compound	case	functional	remark	log10 of the prefactor of the reaction from the adsorbed state in s⁻¹ (250 °C)	log10 of the rate constant of the reaction from the adsorbed state in s⁻¹ (250 °C)
amorphous SiO2 film surface with an areal OH density of 4.1/nm²	reaction toluidine → C7H8N* + H* (by N-H scission, opening one of the surface's Si-O bonds; toluidine = p-toluidine), 1.45 nm² supercell, gas pressure 10 Pa	transition-state theory on r2SCAN+rVV10	this method missed its lab check on sticking probabilities; one patch of a glass that a learned potential made; the slab has a lower form; with estimated vibrations	12.2	-1.0
amorphous HfO2 film surface with an areal OH density of 6.7/nm²	reaction O-H* + HfCp2Cl2 → O-Hf(C5H5)2Cl* + HCl (HfCp2Cl2 = dichlorobis(cyclopentadienyl)hafnium) at a full inhibitor layer of acetic acid (bound by AcOH + OH* → C2H3O2* + H2O; 6.7 per nm²), less one molecule per cell,, 1.19 nm² supercell, gas pressure 10 Pa	transition-state theory on r2SCAN+rVV10	not checked against measurements; a lower path may exist; a surface atom is drawn up, over an unknown barrier; an unconfirmed saddle; one patch of a glass that a learned potential made; with estimated vibrations	13.4	-5.0
Si(100)-(2×1):Cl with one Cl per dimer atom	reaction GeH4 → GeH3* + H* (opening one of the surface's Si-Si bonds), 1.18 nm² supercell, gas pressure 10 Pa	transition-state theory on r2SCAN+rVV10	this method missed its lab check on sticking probabilities; an approximate top, which may be no true saddle	11.3	-8.8
bare Mo(110) surface	reaction RuCp2 → Ru(C5H5)* + C5H5* (RuCp2 = bis(cyclopentadienyl)ruthenium), 1.12 nm² supercell, gas pressure 10 Pa	transition-state theory on r2SCAN+rVV10	this method missed its lab check on sticking probabilities; a higher saddle may lie on the way; crowded by its periodic images; the adsorbed molecule has a nearly broken bond; with estimated vibrations	12.4	2.7
amorphous Si3N4 surface with 4.3 NH2 nm⁻² and 4.3 NH nm⁻²	reaction N-[C4H8O]* + Ru(EtCp)2 → N-Ru(EtCp)* + [C4H8O]EtCp* (Ru(EtCp)2 = bis(ethylcyclopentadienyl)ruthenium) at a full inhibitor layer of butanal (bound by butanal → C4H8O*; 0.9 per nm²), 1.16 nm² supercell, gas pressure 10 Pa	transition-state theory on r2SCAN+rVV10	not checked against measurements; a structure isn't fully relaxed; from a constrained structure, not a true saddle; its edge-sharing tetrahedra may be unusually reactive; one patch of a glass that a learned potential made; the slab has a lower form; with estimated vibrations	12.9	-43.8
bare Ru(0001) surface	reaction [C4H9S]* + Ru(EtCp)(NC4H4) → EtCp* + [C4H9S]Ru(NC4H4) (Ru(EtCp)(NC4H4) = (ethylcyclopentadienyl)(pyrrolyl)ruthenium) at a full inhibitor layer of butanethiol (bound by BuSH → C4H9S* + ½ H2; 5.7 per nm²), 1.57 nm² supercell, gas pressure 10 Pa	transition-state theory on r2SCAN+rVV10	not checked against measurements; a structure isn't fully relaxed; an inhibitor lifts off the surface, over an unknown barrier; from a constrained structure, not a true saddle; its electronic state is in doubt; with estimated vibrations	12.9	-43.3
bare W(110) surface	reaction Ru(tmm)(CO)3 → Ru(tmm)(CO)2* + CO* (Ru(tmm)(CO)3 = tricarbonyl(trimethylenemethane)ruthenium) at a full inhibitor layer of acetic acid (bound by AcOH → C2H3O2* + ½ H2; 7.4 per nm²), 1.48 nm² supercell, gas pressure 10 Pa	transition-state theory on r2SCAN+rVV10	not checked against measurements; from a constrained structure, not a true saddle; with estimated vibrations	10.4	-54.7
bare TiN(100)	reaction SiMe2(NMe2)2 → C6H17N2Si* + H* (by C-H scission, on the surface's metal atoms; SiMe2(NMe2)2 = bis(dimethylamino)dimethylsilane), 1.16 nm² cell, gas at 10 Pa	transition-state theory on r2SCAN+rVV10	this method missed its lab check on sticking probabilities; with estimated vibrations	11.1	-3.2